Compound; Space group; Theory; Average volume per atom [Å3/atom]
tetragonal yttrium platinum copper germanide Y₂Pt₄CuGe₃; #115; r²SCAN; 18.1
Zr2TiIn3; Cmmm; r²SCAN; 21.1
trigonal thallium silver zirconium fluoride TlAgZrF₆; #149; r²SCAN; 19.6
monoclinic barium iron tin oxide Ba₃Fe₁₀SnO₂₀; #12; r2SCAN+U; 14.2
K2SbAs; Amm2; r2SCAN+rVV10; 33.9
cubic barium rhodium germanide Ba₃Rh₄Ge₄; #217; r²SCAN; 22.2
triclinic C₁₈H₁₈SiSn; #2; r2SCAN+rVV10; 10.7
monoclinic C₂₁H₁₅BrO; #9; r2SCAN+rVV10; 10.0
orthorhombic TaMo₃ intermetallic; #65; r²SCAN; 16.1
tetragonal Zr₃Rh₂Au intermetallic; #123; r²SCAN; 18.4
trigonal actinium rhodium technetium oxide AcRhTcO₆; #149; r²SCAN; 13.9
tetragonal potassium barium neptunium fluoride K₂BaNpF₈; #119; r²SCAN; 17.5